First-principles data

| formula | symmetry | functional | result |
|---|---|---|---|
| LaRh<sub>2</sub>PdB | P4/mmm | r2SCAN | electric field gradient V<sub>zz</sub> at La -0.50 ×10²¹ V/m²; EFG asymmetry parameter η at the La site 0.00; absolute value of eQV_zz/h at the lanthanum nucleus 2.51 MHz; highest nuclear quadrupole resonance frequency of lanthanum 0.538 MHz; electric field gradient V<sub>zz</sub> at Rh -4.71 ×10²¹ V/m²; EFG asymmetry parameter η at the Rh site 0.81 |
| Li<sub>2</sub>CaCeBr<sub>8</sub> | P-1 | r2SCAN+rVV10 | electric field gradient V<sub>zz</sub> at Li 0.067 ×10²¹ V/m²; EFG asymmetry parameter η at the Li site 0.62; absolute value of eQV_zz/h at the lithium nucleus 0.065 MHz; highest nuclear quadrupole resonance frequency of lithium 0.034 MHz; electric field gradient V<sub>zz</sub> at Ca -2.05 ×10²¹ V/m²; EFG asymmetry parameter η at the Ca site 0.70 |